Calculated properties

Mg$_{5}$O$_{2}$Te$_{3}$ (I-4m2)
functional: rMS-RPBEl
mean atomic volume: 23.3 Å^3/atom

Rh$_{2}$PtNiAl$_{4}$ (R-3m)
functional: PBEsol
mean atomic volume: 13.1 Å^3/atom